φ-Mn3Al10, Re dopant on a Mn site, on 1 of 6 sublattice sites | HSE06 hybrid DFT (remark: doubtful: it includes the strain energy of another functional's geometry) | substitution energy: -1.6 eV
W2MoS6 in P1, N dopant on a S site (site 5 of 6), on 1 of 24 sublattice sites | rVV10 | substitution energy: 1.7 eV